| Crystal | Symmetry | Case | Method | Remark | Result |
|---|---|---|---|---|---|
| rutile GeO2 | P42/mnm | vacancy of Ge, in its lowest form at each charge | HSE06 | the same atoms are lower as another defect; a doubtful state; not checked against measurements | Ω_rel at q = 0 10.6 Å^3 |
| quartz (SiO2) | P3221 | hydrogen-hydrogen pair (H_{i}–H_{i}), net spin 1 μB at charge -1 and 0 μB at charge -2 | r²SCAN | one charge is never the lowest (negative U); the pair isn't bound at some charges | ΔQ (-1/-2) 4.78 amu^½ Å; max. atomic displacement, -1/-2 0.81 angstrom |
| amorphous Si3N4 with 4.3 NH2 and 4.3 NH per nm² | - | GeCl4 adsorbed, 1.16 nm² cell | rev-vdW-DF2//r2SCAN+rVV10 | not checked against measurements; includes a surface proton's move; one patch of a glass that a learned potential made; the slab has a lower form | E_ads of the molecule (negative = bound) -1.04 eV |
| gas-phase reaction GaH3(NH3) → GaH3 + NH3 | - | - | ωB97M(2)//PBE0-D3(BJ) | this method missed its lab check | bond dissociation enthalpy at 298 K 85.0 kJ/mol |
| H:Si(001)-2×1 | - | band of the Ge-H stretch of GeH2 bonded to two Si (4 modes per cell) at the reacting site before the step H* + H* → H2(g) (with one atom from each of two neighbouring top atoms that aren't dimerised (GeH-H and GeH-H); each site atom also has an outer H), 2.4 nm² cell | PBEsol | - | harmonic vibrational frequency (intensity-weighted average) 2019 cm⁻¹ |
| electron-induced ion-pair dissociation of gaseous MoBr2(CO) into CO⁺ and MoBr2⁻ | - | - | ωB97M-V//ωB97X-D3(BJ) | not checked against measurements | thermodynamic threshold (T = 0 K) 12.65 eV |
| the aqueous cleavage of the Si-O bond of Si(CH3)3-OSi(CH3)2(OSi(CH3)3) by acid hydrolysis with H3O⁺ | - | 3 further explicit waters, etchant at 1 mol/L, direct path with no adduct | LC-ωPBE-D3(BJ)/SMD//B3LYP-D4 | this method missed its lab check; probably too high, as the hydronium must stay beside the bond | Δ‡G at 25 °C (greatest increase from the reactants or any preceding local minimum) 89.0 kJ/mol; log10 of the Eyring rate constant per bond (s⁻¹) at 25 °C and 1 M etchant -2.8 |
| Al on the Si site at the coincidence interface between B20 CoSi(001) and Ti-terminated TiN(111) | - | one solute atom per 1.15 nm², matched at 6:15 surface cells, rotated by 0°, TiN strained by 1.5% and -2.4% | r²SCAN | this method missed its lab check; an idealized interface, with no sites tried inside the TiN; the host has moments that may be an artifact; the interface was relaxed in a higher electronic state; the conductor would break within itself first | Rice-Wang change in work of separation per solute atom, solute on the CoSi fracture surface (negative if embrittling) 0.20 eV; change in Griffith work of interfacial separation due to the solute, per unit area, solute on the CoSi free surface after cleavage 0.03 J/m2 |
| Mo-O bond breaking by OH⁻(aq) in MoO3 modeled as a MoO2(OH)-OMoO2OH cluster | - | 3 further explicit waters, etchant at 1 mol/L, hydrolysis | r2SCAN-D4/SMD//B3LYP-D4 | this method missed its lab check; includes the metal's uptake of water; the metal may hold too few waters; forms with a further bridge, which can be much lower, were left out | Gibbs energy change ΔG for forming the prereaction complex from the separated reactants at 25 °C -110.7 kJ/mol; ΔG_TS relative to the free reactants for Mo–O bond scission at 25 °C -79.1 kJ/mol; Gibbs energy ΔG of the post-reactive complex relative to the reactants at infinite separation (25 °C) -93.3 kJ/mol |
| freestanding HfO2 membrane with (-101) faces and 8 cation layers, derived from the monoclinic P21/c polymorph | - | at +1.5% biaxial strain, bare | PBEsol on r2SCAN+rVV10 geometries | not checked against measurements | surface energy γ (mean of both faces, relative to the equally strained crystal) 1.42 J/m2; total energy referenced to the zero-strain bulk monoclinic phase (space group P21/c) 414.7 meV per cation; parent-crystal energy at the film's strain, referenced to the bulk monoclinic P21/c phase at zero strain 20.1 meV per cation; absolute vacuum-level difference between the two surfaces 0.00 eV |
| amorphous Ga-Zn oxide (Ga:Zn = 2:1) | - | O atom (neighbours Ga at 1.83 Å (which has 3 O), Ga at 1.89 Å (4 O), Zn at 2.13 Å (4 O); 3.15 Å from the defect) at an O vacancy holding one H (charge 0; as H on metal; the missing O was bonded to 3 Ga; nearest metals Ga at 1.7 Å, Ga at 1.9 Å, Ga at 2.2 Å, Zn at 3.1 Å and Ga at 3.1 Å) | r²SCAN | a learned potential made the glass; this form is never the stable one in HSE06 | s-channel spin population in the atom's projector augmented-wave sphere 0.004 electrons; on-site p spin magnetisation within the PAW radius 0.042 electrons |
| cubic BAs | - | zirconium on the boron site (ZrB), charge +1, Zr relaxed off the site, no free-carrier scattering | r2SCAN + T-matrix and Boltzmann transport | this method missed its lab check on dopants that give free carriers; rough, as it's largely extrapolated to long waves | 300 K lattice thermal conductivity at a defect density of 1E21 cm-3 35.0 W m⁻¹ K⁻¹ |
| low-density a-InGaZnO4 model with ρ = 4.75 g·cm⁻³ | - | O vacancy holding one H (charge 0; as H on metal; the missing O was bonded to 1 In, 1 Ga and 1 Zn; nearest metals In at 1.7 Å, Zn at 2.2 Å, Zn at 3.2 Å, In at 3.4 Å and Ga at 3.4 Å) | r²SCAN | not checked against measurements; a learned potential made the glass; this form is never the stable one in HSE06 | standard deviation of the full EPR spectrum due to In, Ga and H hyperfine splittings 568.4 mT; second-moment width √M_2 of the full In, Ga and H ESR hyperfine envelope omitting the nucleus with the largest share of M_2 14.6 mT; normalized participation ratio of the spin density (~170-atom cell) 0.025 |
| CH3CCH adsorbed on Si-terminated C49-TiSi2(021) (axes a < c < b) | - | - | r2SCAN+rVV10//rev-vdW-DF2 | the same calculation in rev-vdW-DF2 missed its lab check on binding energies | free energy of adsorption with harmonic vibrational contributions at 200 °C and 10 Pa -1.06 eV; free energy of adsorption with harmonic vibrational contributions at 300 °C and 10 Pa -0.79 eV; free energy of adsorption with harmonic vibrational contributions at 400 °C and 10 Pa -0.52 eV |
| amorphous In-Ga-Zn-O (In:Ga:Zn = 4:2:3) | - | O atom (bonded to 1 Ga and 3 Zn; 3.76 Å from the defect) at interstitial H (charge +1; as a hydroxyl; nearest metals Zn at 2.3 Å, Zn at 2.4 Å, Zn at 2.8 Å, In at 2.9 Å and Zn at 2.9 Å) | r²SCAN | such values missed their lab check; a learned potential made the glass | C_Q (e²qQ/h) of ¹⁷O 3.94 MHz; electric field gradient asymmetry parameter 0.49 |
| Ta2N | P-31m | manganese on the tantalum site (MnTa) | r²SCAN | not checked against measurements | dissolution energy of Mn with elemental bulk Mn and Ta as reference states 1.22 eV |
| gaseous TaH2F2⁺ | - | singlet, cation of: difluorodihydridotantalum | ωB97X-D3(BJ) | - | Hirshfeld charge on Ta 1.24 e; q_Hirshfeld per H atom -0.03 e; q_Hirshfeld per F atom -0.09 e |
| clean RuAl(110) surface | - | C atom (in C8H10O2Ru; bonded to 3 C and Ru; one of 2 alike) of reacted tricarbonyl(2,3-dimethylbutadiene)ruthenium (split into C8H10O2Ru (on Al and Ru) and CO (on Ru)), coverage 1.00 per nm² | r2SCAN ΔSCF on r2SCAN+rVV10 geometries | its lab check passed, but had no case like this; other products may be lower; a charge-transfer final state, so the main line may lie higher | C 1s XPS peak position on a Fermi-referenced binding-energy scale calibrated with one measured line 284.34 eV |
| AlCl3* dissociation to AlCl2* + Cl* at the (0001) surface of ruthenium | - | - | RPBE//rev-vdW-DF2 | it probably has a faster way to split; no saddle, as the path falls straight to the products | peak energy of the proposed reaction pathway with respect to the adsorbed reactant 0.02 eV; barrier along the proposed path, relative to the gas-phase reactant -1.14 eV |
| cleavage of the Si–H bond in SiH(SiH3)2-H (Si cluster model) by aqueous OH⁻ | - | 2 further explicit waters, etchant at 1 mol/L, associative path | ωB97M-V/C-PCM//B3LYP-D4 | this method missed its lab check; rough, as its top isn't a saddle | Δ‡G at 25 °C (greatest increase from the reactants or any preceding local minimum) 49.9 kJ/mol; log10 of the Eyring rate constant per bond (s⁻¹) at 25 °C and 1 M etchant 4.1 |
| 4H-SiC | P63mc | Te on C's site, 4H polytype, quasi-cubic (k) C site, charge +2, no free-carrier scattering, 1e20 defects/cm³, averaged over directions | PBEsol (partly with r2SCAN force constants) + T-matrix and Boltzmann transport | the same calculation in r2SCAN missed its lab check on dopants that give free carriers; the defect's scattering is probably a little low; from a small supercell, whose images affect the defect strongly | lattice thermal conductivity κ_L at room temperature for a boundary mean free path of 20 nm 23.2 W m⁻¹ K⁻¹; lattice thermal conductivity κ_L at room temperature for a boundary mean free path of 100 nm 46.6 W m⁻¹ K⁻¹; lattice thermal conductivity κ_L at room temperature for a boundary mean free path of 1000 nm 72.5 W m⁻¹ K⁻¹ |
| O at the asymmetric 33.6° grain boundary (-2 -13 5)/(-3 -3 2) (Σ33) in bcc Mo | - | lowest arrangement found, 1.43 solute atoms per nm² | RPBE | not checked against measurements | segregation energy from its most stable site in bulk Mo, mean per solute atom (negative if bound) -2.49 eV |
| three-step thermal ALD of Rh on the Rh(111) surface with sequential [RhCl(CO)2]2, O2 and NH3 exposures | - | doses: 10 Pa for 2 s then 100 Pa for 10 s then 100 Pa for 10 s, with 5 s purges | a mean-field microkinetic model on r2SCAN+rVV10//rev-vdW-DF2 (worse than guessing on published processes) | this model missed its lab check; depends on steps whose barriers are unknown; the model has no sink for the precursor's carbon, so any that stays limits growth; the slab's lower magnetic state isn't used; no growth of Rh; that may be false, as this functional puts deposition too far uphill; not yet steady | net Rh GPC at 200 °C 0.018 atoms/nm² |
| Ge(111) saturated with one H on every outermost Ge atom | - | reaction Ge-H* + MoO2Cl2 → Ge-MoO2Cl* + HCl (ligand exchange on a hydrogen-ended surface), 1.25 nm² cell | transition-state theory on rev-vdW-DF2//r2SCAN+rVV10 | not checked against measurements | base-10 logarithm of the per-site rate (s⁻¹, per free site) of barrier crossing from the gas at 1 Torr and 100 °C -10.5; base-10 logarithm of the per-site rate (s⁻¹, per free site) of barrier crossing from the gas at 1 Torr and 200 °C -8.0; base-10 logarithm of the per-site rate (s⁻¹, per free site) of barrier crossing from the gas at 1 Torr and 300 °C -6.4; base-10 logarithm of the per-site rate (s⁻¹, per free site) of barrier crossing from the gas at 1 Torr and 400 °C -5.2; log10 of the rate constant in s⁻¹ from the adsorbed state at 100 °C -1.9; log10 of the rate constant in s⁻¹ from the adsorbed state at 200 °C 1.2 |